Calculations on the net ALD reaction Ti(C₆H₆)₂(g) + 2 SiH₃N(CH₃)₂(g) → TiSi₂(s) + 4 H₂(g) + 2 CH₃NCH₂(g) + 2 C₆H₆(g) with rev-vdW-DF2 (remark: this method missed its lab check, putting depositions too far uphill) yield a reaction energy (electronic) of 1.01 eV, a ΔG at 200 °C with each gas at 1 bar of -2.36 eV, a ΔG at 300 °C with each gas at 1 bar of -2.97 eV and a ΔG at 400 °C with each gas at 1 bar of -3.58 eV. With scalar-relativistic ωB97M-V, we obtain for an isolated system of one neutral rubidium atom and one neutral strontium atom (zero of energy at infinitely separated atoms, lowest electronic state obtained) (remark: not checked against measurements) an interaction energy at a separation of 1.3 Å of 72.32 eV, an interaction energy at a separation of 1.4 Å of 51.81 eV, an interaction energy at a separation of 1.5 Å of 37.61 eV, an interaction energy at a separation of 1.6 Å of 27.60 eV, an interaction energy at a separation of 1.8 Å of 15.26 eV and an interaction energy at a separation of 2 Å of 8.871 eV. Calculations on an isolated system of one neutral sulfur atom and one neutral silver atom (head-on approach along the lowest potential curve found, at the stated c.m. energy) with scalar-relativistic Hartree-Fock (remark: not checked against measurements) yield a closest-approach distance at 1 eV of 1.907 Å, a closest-approach distance at 3 eV of 1.776 Å, a closest-approach distance at 10 eV of 1.550 Å, a closest-approach distance at 30 eV of 1.296 Å, a closest-approach distance at 100 eV of 1.018 Å and a closest-approach distance at 300 eV of 0.796 Å. With rev-vdW-DF2, we obtain for the reaction cyclo[CH(SiCl)CHCHCHCH]* → (Cp)* + SiCl* on Si-terminated TaSi₂(101̄2) (remark: not checked against measurements) a reaction energy with each species adsorbed separately of -0.06 eV. With HSE06 ΔSCF on r2SCAN+rVV10 geometries, we obtain for an O atom (in C5H6F3O2; bonded to H and C; donating an H bond to O) of reacted trifluoroacetylacetone (enol) (turned into C5H6F3O2 (with H from the slab, on Si)) on Si(100)-(2×1), with one H on each dimer atom (coverage 0.85 per nm²) (remark: its lab check passed, but had no case like this; other products may be lower) a binding energy E_b of the oxygen 1s level with respect to the vacuum level of the surface without adsorbates (calibrated to one measured line) of 537.61 eV. With transition-state theory on optB88-vdW//r2SCAN+rVV10, we obtain for the reaction RuO4 → RuO3* + O* at a full inhibitor layer of benzenethiol (bound by PhSH → C6H5S* + ½ H2; 2.8 per nm²), less one molecule per cell, on TiN (100), bare (surface cell area 1.78 nm², p = 10 Pa) (remark: not checked against measurements; from a constrained structure, not a true saddle; other bonds change too; the inhibitors move aside, over an unknown barrier; with estimated vibrations) a log10 k_r (reverse reaction, k_r in s⁻¹) at 250 °C of 8.7. With transition-state theory on rev-vdW-DF2//r2SCAN+rVV10, we obtain for HfCl4 adsorbed on a full inhibitor layer of hexafluoroacetylacetone (enol) (bound by Hhfac → C5HO2F6* + ½ H2; 2.0 per nm²), less one molecule per cell, on bare W(110) (1.48 nm² cell, gas at 10 Pa) (remark: not checked against measurements; with estimated vibrations) a log10 of the equilibrium fractional coverage by the intact molecule at 250 °C, ignoring reactions of 0.0. Calculations on gaseous SeH(NMe2) (name: (dimethylamido)hydridoselenium) with ωB97M-V//ωB97X-D3(BJ) yield a Se 4p character of the excess-electron orbital in the fragmented anion of 95 % and a r.m.s. radius of the captured electron's orbital in the anion after dissociation of 1.7 Å. Calculations on Cr on the Si site in low quartz (silicon dioxide) (0 charge state, S = 1, near-C2 symmetry) with HSE06 yield a N↑ − N↓ summed over all Cr atoms of 1.81 electrons, a N↑ − N↓ summed over all O atoms of 0.17 electrons and a N↑ − N↓ summed over all Si atoms of 0.02 electrons. With r2SCAN, we obtain for F on the O site in indium gallium zinc oxide [#10] (row-type Ga/Zn order, net charge +1, at the O position 1.98 Å from 1 Zn and between 2.15 and 2.17 Å from 3 In) an atoms-in-molecules (AIM) charge of one oxygen atom 4.3 Å from the defect's center of -1.30 e. Calculations on the surface-bound H atom on the Si-terminated CoSi₂(111) slab (least strongly bound atom of the H adlayer (10.1 nm⁻², 5 per cell), lowest-energy site, other adatoms remaining on the surface) with rev-vdW-DF2 yield a h_H above the clean-surface top atomic plane of 1.63 Å, a nearest-neighbor H–Si distance of 1.51 Å, a distance between H and its nearest H neighbour in the adsorbed layer of 2.73 Å and a H Bader charge of -0.58 e. With r2SCAN, we obtain for the Hf vacancy in hafnium monosilicide [#62] a point-defect relaxation volume from a 192-site supercell calculation of -2.4 Å^3 and a shortest vacancy–Si distance of 2.59 Å. With scalar-relativistic MP2, we obtain for an isolated system of one neutral ruthenium atom and one neutral barium atom (zero of energy at infinitely separated atoms, lowest electronic state obtained) (remark: not checked against measurements) an interaction energy at a separation of 0.35 Å of 9069.1 eV, an interaction energy at a separation of 0.4 Å of 6273.7 eV, an interaction energy at a separation of 0.45 Å of 4531.7 eV, an interaction energy at a separation of 0.5 Å of 3357.4 eV, an interaction energy at a separation of 0.6 Å of 1900.0 eV and an interaction energy at a separation of 0.7 Å of 1096.5 eV. With HSE06, we obtain for a freestanding 2H-phase MoS₂ monolayer with one S atom replaced by Mo under 4% in-plane biaxial tension (remark: such values missed their lab check) a (0/+) donor level above the valence band of -0.03 eV, a donor ionization energy (0/+) of 1.32 eV, a vacuum-referenced (+1/0) charge transition level of -6.19 eV, an acceptor ionization energy (−/0) of 1.10 eV, a (−/0) acceptor level below the conduction band of 0.19 eV and a vacuum-referenced (0/-1) charge transition level of -5.06 eV. Calculations on Ga-substituted wurtzite AlN (83.3% cation-site substitution) (unstressed single-domain crystal, disorder represented by a single Ga₄₀Al₈N₄₈ quasirandom cell) with HSE06 (remark: not checked against measurements) yield a piezoelectric tensor component e33 of 0.87 C m⁻², a piezoelectric tensor component e31 of -0.44 C m⁻², a piezoelectric tensor component e15 of -0.31 C m⁻² and an effective e31 of a clamped film of -0.66 C m⁻². With harmonic transition-state theory on rev-vdW-DF2, we obtain for dissociation of adsorbed CH₃CHCH₂ into adsorbed CH₃CHCH and an adsorbed H atom on Al-terminated γ-TiAl(110) (remark: this method missed its lab check on barriers) a base-10 logarithm of the forward reaction rate constant in s⁻¹ at 200 °C of 7.8, a base-10 logarithm of the forward reaction rate constant in s⁻¹ at 300 °C of 8.4, a base-10 logarithm of the forward reaction rate constant in s⁻¹ at 400 °C of 8.8, a log10 of the reverse reaction rate per site in s⁻¹ at unit coverages and 300 °C of 4.0 and a log10 of the probability of reaction per surface impingement from the gas at 300 °C of -4.2. Calculations on the (101̄1) face of pentatitanium trisilicide [#193] (outer planes as cut: Si/Ti/TiSi/Ti at depths of 0.0/0.1/0.4/0.8 Å) with r2SCAN+rVV10//rev-vdW-DF2 (remark: not checked against measurements) yield a surface formation energy (at mid-range chemical potentials) of 2.61 J/m^2. Calculations on the gas-phase reaction Mg(iPr)2 → Mg(iPr) + iPr with a collision-limit estimate on ωB97M(2)//PBE0-D3(BJ) (remark: not checked against measurements) yield a log10 of an upper bound on the high-pressure rate constant in s⁻¹ at 200 °C of -3.7, a log10 of an upper bound on the high-pressure rate constant in s⁻¹ at 300 °C of 0.3 and a log10 of an upper bound on the high-pressure rate constant in s⁻¹ at 400 °C of 3.1. With LAK on r2SCAN geometries, we obtain for a Zn atom (bonded to 4 O at 1.89 to 2.08 Å) in In-Zn-O in the amorphous phase (In:Zn at. ratio 1:3) (pristine, quenched model 2) (remark: such values missed their lab check; a learned potential made the glass) a ⁶⁷Zn C_Q of -25.2 MHz. With scalar-relativistic LDA, we obtain for an isolated system of one neutral beryllium atom and one neutral calcium atom (zero of energy at infinitely separated atoms, lowest electronic state obtained) (remark: not checked against measurements) an interaction energy at a separation of 2.2 Å of 0.668 eV, an interaction energy at a separation of 2.4 Å of 0.227 eV, an interaction energy at a separation of 2.6 Å of -0.068 eV and an interaction energy at a separation of 2.8 Å of -0.315 eV. Calculations on lanthanum diiodide [#139] with r2SCAN + Boltzmann transport with electron-phonon scattering (remark: this method missed its lab check on Hall coefficients for a constant mean free path; without dispersion, so weakly bound layers or chains may lie too far apart; so anisotropic that a polycrystal's value can lie far from the mean; numerically unsure, as it hardly conducts in one direction) yield an ordinary R_H at 295 K (H ∥ a, low-field limit, negative if electron-like) of -13.8 ×10⁻¹⁰ m³/C, an initial slope dρ_H/dB of the ordinary Hall resistivity at 295 K for B ∥ c (negative if electron-like) of 2.01 ×10⁻¹⁰ m³/C and an ordinary R_H at 295 K (low-field limit, directional average, negative if electron-like) of -8.51 ×10⁻¹⁰ m³/C. With r2SCAN+rVV10, we obtain for tetragonal (P42/nmc) ZrO2 with Ca on 6.25% of the cation sites and compensating vacancies on 3.12% of the O sites (stress-free, one quasi-random Zr30Ca2O62 cell) (remark: the cell is held, and may deform if free) an average Born effective charge of Ca of 2.52 e, an average Born effective charge of Zr of 5.39 e and an average Born effective charge of O of -2.69 e. With PBE0-D3(BJ)//ωB97X-D3(BJ), we obtain for the gas-phase DEA pathway of Sn(SH)₂ with Sn(SH)⁻ as the ionic fragment and SH as the neutral fragment (remark: not checked against measurements) a thermodynamic threshold energy at 0 K of 1.92 eV. With r2SCAN+rVV10, we obtain for the reaction B-O + HF → B-F + H-O of one molecule with one B-O bond in boron-doped amorphous silica (4 B per 15 Si, Si₃₀B₈O₇₂ supercell) (post-reaction structure for one representative 1.36 Å bond, target B linked to 3 O, leaving-group O linked to 1 B and 1 Si at 125° to that bond) (remark: the glass is a bond-switching model; the attacked bond doesn't fully break) a r(B_attacked–O_leaving) of 1.64 Å, a r(B_attacked–F_molecule) of 1.38 Å, a distance between the F of the molecule and the transferred H of 2.73 Å and a distance between the leaving O and the transferred H of 0.98 Å.